Within optB88-vdW//rev-vdW-DF2, CH3CH2I adsorbed on I-precovered Rh(111) with 5.0 I atoms per nm² (surface cell area 1.01 nm²) (remark: the same calculation in rev-vdW-DF2 missed its lab check on clean surfaces) is found to have an adsorption energy (negative if bound) of -0.62 eV and a change in adsorption energy from the clean surface (positive if weaker) of 0.70 eV. Within LAK on r2SCAN geometries, a Ga atom (bonded to 5 O; 3.53 Å from the defect) at an O vacancy with one H 3.5 Å away (charge -1; as H on metal; the missing O was bonded to 1 Ga and 3 Zn; the metals nearest to the vacant site are Zn at 1.5 Å, Ga at 1.7 Å, Zn at 2.0 Å, In at 3.3 Å and Ga at 3.5 Å) in amorphous 3:2:1 indium-gallium-zinc oxide (remark: such values missed their lab check; a learned potential made the glass; metals trap two of the electrons, and in HSE06 such forms are almost never as stable as charge +1) is found to have a quadrupole coupling C_Q of ⁷¹Ga of -6.4 MHz. the reaction Ti(N(CH3)2)3(Cp)* → Ti(N(CH3)2)2(Cp)* + N(CH3)2* on Si-terminated C54-TiSi2(111) precovered with 2.8 (Cp) per nm² (surface cell area 1.82 nm²) was studied in r2SCAN+rVV10//rev-vdW-DF2 (remark: the same calculation in rev-vdW-DF2 missed its lab check on clean surfaces' barriers), where its activation barrier from the adsorbed reactant equals 1.36 eV and its energy of the transition state relative to the gas-phase reactant equals 0.59 eV. Within DFT-HSE06, polar orthorhombic (Pca21) Hf0.5Zr0.5O2 with Ge on 3.12% of the cation sites and Ce on 3.12% of the cation sites (stress-free, one quasi-random Hf15Zr15GeCeO64 cell) is found to have a mean static permittivity (at fixed strain) of 23.6, a static permittivity along the long axis a (at fixed strain) of 19.9, a static permittivity along b (at fixed strain) of 25.7 and a static permittivity along the polar axis c (at fixed strain) of 25.3. the gas-phase oxidative addition Rh(Me-amd)(CO)2 + CH3CH2I → Rh(Me-amd)(C2H5)I(CO)2 (Me-amd: N,N'-dimethylacetamidinate) was studied in transition-state theory with Eckart tunneling on ωB97M-V//ωB97X-D3(BJ) (remark: this method missed its lab check on rates; may be far slower at low pressure; backside and radical paths weren't searched), where its log10 of the rate constant in cm³ molecule⁻¹ s⁻¹ (100 °C, high-pressure limit) equals -38.6, its log10 of the rate constant in cm³ molecule⁻¹ s⁻¹ (200 °C, high-pressure limit) equals -33.7, its log10 of the rate constant in cm³ molecule⁻¹ s⁻¹ (300 °C, high-pressure limit) equals -30.5 and its log10 of the rate constant in cm³ molecule⁻¹ s⁻¹ (400 °C, high-pressure limit) equals -28.2. Ga migration by the vacancy mechanism in TaC [Fm-3m] (on C's site, paired with a vacancy of C, rich limits set by the pure elements or spontaneous vacancies, ignoring other compounds) was studied in RPBE on r2SCAN geometries (remark: the same calculation in r2SCAN missed its lab check; diffusion in real samples may be far faster), where its activation energy of diffusion with equilibrium vacancies (Ta-rich) equals 3.14 eV and its activation energy of diffusion with equilibrium vacancies (C-rich) equals 3.55 eV. a lone Mo adatom on biaxially stretched single-layer WSe2 (1.5% tensile strain) was studied in rev-vdW-DF2 (remark: the same calculation in r2SCAN+rVV10 missed its lab check on barriers; a closer site of lower spin may have been missed), where its hopping diffusion barrier in the easiest direction equals 0.129 eV. Within B2GP-PLYP-D3(BJ)//ωB97X-D3(BJ), the neutral-Cl-loss channel of dissociative electron attachment to gaseous WCl5(py), giving WCl4(py)⁻ (py: pyridine) (remark: not checked against measurements) is found to have a thermochemical threshold energy at 0 K of 1.04 eV. Within DFT-r2SCAN, an O atom (bonded to 3 In; 3.10 Å from the defect) at interstitial H (charge +1; as a hydroxyl; nearest metals Ga at 2.6 Å, In at 2.6 Å, In at 2.8 Å, In at 3.0 Å and In at 3.3 Å) in amorphous 4:1:1 indium-gallium-zinc oxide (remark: such values missed their lab check; a learned potential made the glass; the structure isn't a minimum in HSE06; includes a lasting rearrangement of the glass) is found to have a quadrupole coupling C_Q of ¹⁷O of 4.13 MHz and a field-gradient asymmetry η of 0.18. Within optB88-vdW on rev-vdW-DF2 geometries, an ordered monolayer of the phosphonic acid C6H7O3P (R-PO(OH)2 → RPO3H* + H*, R = phenyl, H* on a surface anion) on uncoated beta-Ga2O3(010) (packing density 2.91 molecules/nm², 2 per supercell) (remark: not checked against measurements; the uncoated surface has a lower, rebuilt form; protons moved, so the layer isn't quite the equation's product; includes a rearrangement of the surface) is found to have a reaction energy per molecule (from the uncoated surface and the gas, negative if favourable) of -4.30 eV. Within DFT-PBEsol, the band of the C-C stretch of CH bonded to two C and Pt (mixed with the bend of CH bonded to two C and Pt; the 3rd highest in wavenumber of 3 such; one mode per cell) at the reacting site after the step Pt(MeCp)Me3 → C9H15Pt* + H* (Pt(MeCp)Me3 dissociates at a C-H bond of the ring's methyl) on clean Ir(111) (cell area 1.0 nm²) (remark: the product may have lower forms) is found to have a mean length of the stretching bonds of 1.470 Å. The etch step (*O)SiF3 + CHF3(g) → *OCHF2 + SiF4(g) (CHF3 breaking the last Si-O back bond; once the site has reacted with 2 HF) on amorphous SiO2 with 4.1 OH per nm² (at the Si that starts bonded to F at 1.56, F at 1.57, F at 1.57 and O at 1.60 Å, whose 1.60 Å bond breaks, 1.45 nm² cell) was studied in r2SCAN+rVV10 (remark: this method missed its lab check on barriers; one patch of a glass that a learned potential made; one site of one small amorphous model; the saddle may be that of another motion; the surface is metastable, as it has a lower form), where its activation barrier (from the adsorbed state) equals 2.05 eV, its transition-state energy (relative to the separated reactants) equals 1.68 eV, its reverse barrier (from the adsorbed products) equals 1.86 eV and its overall barrier (largest rise from any state to a later one, desorption included) equals 2.05 eV. A complex of a H interstitial defect and substitutional Hf on the Al site in wurtzite AlN [P63mc] (charge 0, atom: Hf with 1 H at 1.85 Å and 4 N at 2.04 to 2.11 Å, part of the defect) was studied in DFT-r2SCAN, where its Bader charge of Hf (ground state) equals 2.24 e. A complex of substitutional N on the O site and substitutional Cl on the O site in baddeleyite (ZrO2) (charge +1, spin 1/2, on the O site with 3 Zr at a mean 2.09 Å and the O site with 3 Zr at a mean 2.09 Å, about C1 symmetry, nucleus: N with 3 Zr at 2.16 to 2.23 Å, part of the defect and with the most spin) was studied in DFT-HSE06 (remark: this charge is never the stable one), where its principal ¹⁴N hyperfine value (smallest in size) equals -18.2 MHz, its principal ¹⁴N hyperfine value (middle in size) equals -18.9 MHz, its principal ¹⁴N hyperfine value (largest in size) equals 91.0 MHz and its core-polarization part of the isotropic ¹⁴N hyperfine coupling equals -37.4 MHz. Within PBE0-D3(BJ)/SMD//B3LYP-D4 with no outer waters, the aqueous equilibrium [Zr(OH)2(H2O)6]²⁺ + C6H6O ⇌ [Zr(C6H5O)(OH)(H2O)6]²⁺ + H2O (ligand, in any protonation state: phenolate) (remark: not checked against measurements, and ωB97M-V/SMD's mean absolute error on binding constants is 9.3 log units) is found to have a log10 of the equilibrium constant at 25 °C of 1.6. Within DD-PBE0 on HSE06 geometries, a complex of a F interstitial defect and substitutional B on the Ge site in zincblende Si0.5Ge0.5 [F-43m] (an ordered alloy, charge -1, spin 1/2, about Cs symmetry, nucleus: F with 1 Si at 1.65 Å, part of the defect, 2.24 Å from the atom with the most spin) (remark: this charge is never the stable one; probably depends on the cell's size) is found to have an isotropic ¹⁹F hyperfine coupling a of 350 MHz, an axial ¹⁹F hyperfine coupling b (A∥ = a + 2b) of 19.6 MHz and a net spin on the atom (in its Voronoi cell) of 0.034 electrons.